Formula  Case  Functional  Ir-C distance in the transition state (breaking bond) [Å]  Magnitude of the transition state's imaginary frequency (rigid slab) [cm-1]  Net Bader charge on the adsorbate in the transition state [e]  Zero-point correction to the forward barrier [eV]
the reaction Ir(EtCp)(chd)* → Ir(EtCp)* + chd* on Ir(211) precovered with 1.6 (EtCp) per nm²  1.82 nm² cell, chd: 1,3-cyclohexadiene  rev-vdW-DF2  3.06  65  -0.44  -0.06